Computed values

Formula & System & Method & Remark & Bader charge of O (with the core hole, counting its charge) [e] & Adsorbate's gain of Bader electrons with the core hole (which overstates the charge transfer) \\
\hline
hydroxylated α-cristobalite SiO$_2$(101) (single silanols, 4.9 OH/nm²) & O atom (in C9H17N2O3Zr; bonded to 2 O) of the adsorbed product of the step O-Zr(C5H5)(NMe2)2* + O3 → O-Zr(NMe2)2(C5H5O3)* (earlier: ZrCp(NMe2)3 binds at O-H and loses NMe2 as HNMe2), coverage 0.61 per nm² & r²SCAN on r²SCAN+rVV10 geometries & the product may have lower forms; less sure, as electrons probably drifted into a level that the hole pulls down & -0.01 & 0.09 \\